DFT results

| formula | space group | system | functional | remark | electron work function [eV] |
|---|---|---|---|---|---|
| CoGe (cobalt monogermanide) | Pnma | (100) surface plane, 10.7 Å film | DFT (PBEsol) | - | 4.8 |
| LaCoGe2 | Cmcm | (001) surface, 10.5 Å film | DFT (PBEsol) | - | 3.9 |
| Rh<sub>5</sub>Zn | - | (101) slab, about 10 Å thick ({331} on the underlying cubic axes), with Pt for the outermost Rh | DFT-LDA | - | 5.2 |
| Nb<sub>4</sub>AlSiC<sub>2</sub> | P-6m2 | (11-20) surface plane, 7.8 Å film | DFT (PBEsol) | - | 3.8 |
| ordered CoGa<sub>0.75</sub>Al<sub>0.25</sub> | P4/mmm | (110) surface plane, 10.0 Å film | HSE06 hybrid DFT | - | 4.8 |
| VHf<sub>2</sub>NbC<sub>4</sub> | C2/m | (010) surface plane, 6.3 Å film | r2SCAN meta-GGA | - | 3.5 |
| Pt4NiAg | P4/mmm | (101) surface, 10.7 Å film | HSE06 hybrid DFT | - | 4.9 |
| Sn<sub>2</sub>Se<sub>3</sub> (tin sesquiselenide) | R-3m | ultrathin sheet, 3 layers | r2SCAN meta-GGA | - | 5.0 |
| Pt<sub>5</sub>Al | P4/mmm | (110) surface plane, 5.9 Å film | r²SCAN+SOC | - | 5.3 |
| NiCu<sub>4</sub>Al<sub>2</sub> | R3m | (11-20) surface plane, 4.0 Å film | r²SCAN+rVV10 | - | 4.6 |
| Pt8Ag | P-31m | (10-10) surface, 8.3 Å film | rVV10 | - | 5.5 |
| ZrIr | Cmcm | (001) surface plane, 8.6 Å film | r2SCAN meta-GGA | - | 4.2 |
| MgZr | - | (001) film, about 10 Å thick ({100} on the underlying cubic axes), with Cd for the outermost Mg | DFT-LDA | - | 4.1 |
| Ca<sub>2</sub>Au<sub>2</sub>Cu | Immm | (100) surface plane, 8.4 Å film | AM05 | - | 2.6 |
| V<sub>4</sub>AuC<sub>2</sub>S | P-6m2 | (11-20) surface plane, 4.5 Å film | r²SCAN+D3(BJ)-ATM | - | 4.4 |
| Hf<sub>2</sub>CoSi<sub>2</sub> | C2/m | (010) surface plane, 7.7 Å film | EV93 | - | 3.9 |
| Sc3FeC4 | Immm | (010) surface, 4.3 Å film | DFT (PBEsol) | - | 3.6 |
| Ti<sub>2</sub>SbTe<sub>2</sub> | R-3m | ultrathin sheet, 1 layer | rVV10 | - | 4.9 |
| HfPt8 | I4/mmm | (100) surface, 8.4 Å film | DFT (PBEsol) | - | 5.4 |
| Pt<sub>4</sub>Ni<sub>3</sub>Ga | I4/mmm | (100) surface plane, 7.7 Å film | HSE06 hybrid DFT | doubtful: the cells may be in different spin or electronic states, so their differences needn't come from the stated change | 4.7 |
| SrNiCuSi | R3m | (11-20) surface plane, 6.1 Å film | r2SCAN meta-GGA | - | 3.4 |
| CoCuAl<sub>3</sub> | R3m | (11-20) surface plane, 4.1 Å film | DFT (PBEsol) | - | 4.3 |
| SnGe<sub>2</sub> | I4<sub>1</sub>/amd | (001) surface plane, 18.0 Å film, hydrogen-capped | DFT (PBEsol) | - | 4.3 |
| U<sub>2</sub>Ru<sub>2</sub>Sn | P4/mbm | (100) surface plane, 3.7 Å film | DFT (PBEsol) | - | 3.2 |
| TaPd | P4/nmm | (100) surface, 8.2 Å film | MS1 | - | 4.0 |
| Pd3AuIn | Cmcm | (100) surface, 9.2 Å film | r2SCAN meta-GGA | - | 4.8 |
| NiAu<sub>2</sub> | I4/mmm | (110) surface plane, 8.0 Å film | DFT-LDA | - | 5.3 |
| W5Mo7 | C2/m | (100) surface, 13.3 Å film | r2SCAN meta-GGA | - | 4.7 |
| TaAu<sub>5</sub> | - | (10-10) slab, about 13 Å thick ({11-20} on the underlying hexagonal axes) | HSE06 hybrid DFT | - | 5.2 |
| SrPdP | P6<sub>3</sub>/mmc | (11-20) surface plane, 4.1 Å film | BLYP | - | 2.9 |
| Au<sub>5</sub>Cu<sub>3</sub> | P4/mmm | (110) surface plane, 8.0 Å film | HSE06 hybrid DFT | - | 4.8 |
| V<sub>2</sub>PtNi<sub>8</sub> | C2/m | (100) surface plane, 12.4 Å film | DFT (PBEsol) | - | 4.8 |